compound, space group, system, functional, remark, result
monoclinic HfO2(001) sandwiched between Ti3AlC(001) electrodes, -, "Ti atom (bonded to 1 H at 1.81 Å, 1 C at 2.16 Å and 3 Al at 2.67 to 2.83 Å; bonded to the added H; in the electrode's outer plane) at H on O's site (1.6 Å into the monoclinic HfO2(001) from the electrode's outer plane) in a stack", PBEsol ΔSCF on r2SCAN geometries, atoms' shifts narrowly missed their lab check; one small model of the interface; the stack's own moments are left out, core-level Ti 2p binding-energy shift (relative to the same atom without the defect) -0.21 eV; initial-state part of the Ti 2p shift (relative to the same atom without the defect) -0.25 eV; final-state (screening) part of the Ti 2p shift (relative to the same atom without the defect) 0.04 eV
MgO, Fm-3m, "Ti on Mg's site next to a vacancy of Mg, charge 0, atom: Ti with 6 O at 1.89 to 2.12 Å, part of the defect", HSE06 ΔSCF on r2SCAN geometries, "such values missed their lab check, which had only other elements", core-level Ti 2p binding-energy shift (relative to Ti on Mg's site at charge +2) -1.01 eV
amorphous Al2O3 between TiN(001) electrodes with 5.2 more O per nm², -, Ti atom (bonded to 6 N at 1.77 to 2.41 Å; bonded to the added N; in the electrode's outer plane) at N on O's site (1.9 Å into the amorphous Al2O3 from the electrode's outer plane) in a stack, LAK ΔSCF on r2SCAN geometries, "atoms' shifts narrowly missed their lab check; one small model of the interface; the stack has a lower, rebuilt form", core-level Ti 2p binding-energy shift (relative to the same atom without the defect) -0.54 eV
antiferrodistortive STO, -, "substitutional Rh impurity at the Ti site, charge -1, atom: Ti with 6 O at 1.89 to 1.98 Å, 3.9 Å from the defect", PBEsol ΔSCF on r2SCAN geometries, "such values missed their lab check, which had only other elements", core-level Ti 2p binding-energy shift (relative to the perfect crystal) -0.28 eV
anatase (titania), -, "substitutional Zn impurity at the Ti site, charge 0, atom: Ti with 6 O at 1.78 to 2.04 Å, 3.2 Å from the defect", HSE06 ΔSCF on r2SCAN geometries, "such values missed their lab check, which had only other elements; metastable, as the same atoms form a lower defect", core-level Ti 2p binding-energy shift (relative to the perfect crystal) -0.36 eV
TiN(001)/a-HfO2/TiN(001) MIM structure, -, Ti atom (bonded to 5 N at 2.00 to 2.16 Å and 1 F at 2.17 Å; bonded to the added F; in the electrode's outer plane) at F on O's site (2.0 Å into the amorphous HfO2 from the electrode's outer plane) in a stack, r2SCAN ΔSCF, "atoms' shifts narrowly missed their lab check; one small model of the interface; the stack has a lower, rebuilt form", core-level Ti 2p binding-energy shift (relative to the same atom without the defect) -0.20 eV
amorphous Ta2O5 sandwiched between TiN(001) electrodes with 5.2 additional O atoms/nm², -, Ti atom (bonded to 6 N at 1.77 to 2.42 Å; bonded to the added N; 0.3 Å outside the electrode's outer plane) at N on O's site (2.0 Å into the amorphous Ta2O5 from the electrode's outer plane) in a stack, r2SCAN ΔSCF, atoms' shifts narrowly missed their lab check; one small model of the interface, core-level Ti 2p binding-energy shift (relative to the same atom without the defect) -0.56 eV
Hf0.5Zr0.5O2 (orthorhombic) between TiN(111) contacts, -, Ti atom (bonded to 5 N at 2.04 to 2.13 Å and 1 O at 2.24 Å; bonded to the added O; 2.3 Å into the electrode from the electrode's outer plane that the polarization points away from) at O on N's site (3.5 Å into the electrode from the electrode's outer plane that the polarization points towards) in a stack, r2SCAN ΔSCF, atoms' shifts narrowly missed their lab check; one small model of the interface; the stack's own moments are left out, core-level Ti 2p binding-energy shift (relative to the same atom without the defect) -0.08 eV